First-principles data

The point defect P_Sb in Au3Sb2 (space group Ibam, no. 72) (x_P = 12.5%) was studied in N12, where its near-Fermi-level density of states (DOS, window half-width ≈ 0.4 eV) equals 0.414 states/eV per atom.
The point defect Al_Ba⁰ (14-fold site) in Ba4SrGaAl5 (space group P-6m2, no. 187) (44-atom simulation cell, with respect to the elemental phases) was studied in HSE06 (remark: doubtful: it includes the strain energy of another functional's geometry), where its defect formation energy equals 1.16 eV.
A film, in (001) orientation, of CoNi2 (approximately 12 Å thick, {111} in cubic notation, with copper replacing the outermost nickel) was studied in r2SCAN, where its near-Fermi-level density of states (DOS, window half-width ≈ 0.2 eV) equals 0.798 states/eV per atom, its electron spin polarization in an energy window around EF equals -62.00 % and its maximum atom-resolved spin moment equals 1.994 μB.
Zn4TeS3 (space group P-43m, no. 215) was studied in Stillinger-Weber (force field), where its mixing enthalpy with respect to F-43m ZnS and F-43m ZnTe equals 45.20 meV per atom.